## orthorhombic tridymite (SiO2) (space group #20), (1 1 0) slab, slab thickness = 4.4 Å
PBE results
ionization potential: 8.32 eV
observed: SiO2 (amorphous): ionisation energy 9.4 eV

## NaCl-type SrO, (1 1 0) slab, slab thickness = 9.0 Å
LDA results
ionization potential: 3.35 eV